First-principles data

compound  space group  functional  density of states at the Fermi level [per eV per atom]
PtAgAu6  P4/mmm, No. 123  DFT (r2SCAN)  0.26
PtPSe4  C2/m, No. 12  r2SCAN+rVV10  0.43
LaY2Pd9  R-3m, No. 166  DFT (r2SCAN)  0.50
Mg6Rh2Ag  P42/mnm  DFT (r2SCAN)  0.41
Li8Pb3  R-3m, No. 166  DFT (r2SCAN)  0.19
Sr2GaBi5  I4mm, No. 107  r2SCAN+rVV10  0.52
Fe4RhPd5  C2/m, No. 12  DFT (r2SCAN)  0.80
Mn6SbO12  R-3, No. 148  r2SCAN+U  0.20
YAu2Al4  Pnma, No. 62  DFT (r2SCAN)  0.23
Ba2Ni2Ga  R-3m, No. 166  r2SCAN+rVV10  0.77
BaAg2SbAs  P4/nmm, No. 129  r2SCAN+rVV10  0.41
La5Si2Sb  I4/mcm  DFT (r2SCAN)  0.66